First-principles data

r²SCAN on r²SCAN+rVV10 geometries predicts that a free film of anatase (I41/amd) TiO2 (with water at a chemical potential of -1.0 eV from a free molecule's energy at 0 K, from bulk and surface energies alone) (remark: the same calculation in r2SCAN+rVV10 missed its lab check; probably wrong, as the bulk phases come out in the wrong order; rough under about 2 nm) has a thickness above which it is more stable than the rutile (P42/mnm) phase (at that phase's density) of 0.56 nm.